First-principles data

ScMnP [P4/nmm, #129] / DFT (r2SCAN) / formation energy per atom -1.07 eV/atom